Calculations on the (118) surface of LiAu7Al2 (space group I4/mmm) with r2SCAN meta-GGA yield a surface energy of 0.91 J/m2. With r2SCAN meta-GGA, we obtain for the (112) surface of CaAg9Al2 (space group I41/amd) a surface energy of 0.99 J/m2. With r2SCAN meta-GGA, we obtain for the (105) surface of Ta5Mn4Ru (space group P4/mmm) (spin polarization neglected) a surface energy of 3.06 J/m2. Calculations on the (031) surface of Rb5TlSe4 (space group Pmmn) with r²SCAN+rVV10 (remark: may be polar) yield a surface energy of 0.27 J/m2. With r2SCAN meta-GGA, we obtain for the (210) surface of SrAg9Al2 (space group I41/amd) a surface energy of 0.89 J/m2. Calculations on the (170) surface of CaPtIn2 (space group Cmcm) with r2SCAN meta-GGA yield a surface energy of 0.88 J/m2. With r2SCAN meta-GGA, we obtain for the (001) surface of CoZnGa (space group Pmmm) a surface energy of 1.35 J/m2. Calculations on the (011) surface of Gd3Pd4Zn4 (space group Immm) with r2SCAN meta-GGA yield a surface energy of 1.17 J/m2. With r2SCAN meta-GGA, we obtain for the (116) surface of Y2Ni2Ga7Ge (space group I4mm) (no spin) a surface energy of 1.14 J/m2. With r2SCAN meta-GGA, we obtain for the (10-10) surface of CaZnOS (space group P63mc) a surface energy of 0.67 J/m2. With r²SCAN+rVV10, we obtain for the (100) surface of chalcopyrite ZnSnP2 (space group I-42d) a surface energy of 0.97 J/m2. With r²SCAN+rVV10, we obtain for the (010) surface of Cu2SiSe3 (space group Cc) a surface energy of 0.54 J/m2. Calculations on the (010) surface of Y3Ni (space group Pnma) with r2SCAN meta-GGA yield a surface energy of 1.07 J/m2. With r2SCAN meta-GGA, we obtain for the (110) surface of Sc4FeAl3 (space group P4/mmm) a surface energy of 1.47 J/m2. With r2SCAN meta-GGA, we obtain for the (101) surface of BaO3 (space group P-421m) a surface energy of 0.56 J/m2. Calculations on the (10-1) surface of Zr2S3 (space group C2/m) with DFT (PBEsol) yield a surface energy of 0.61 J/m2.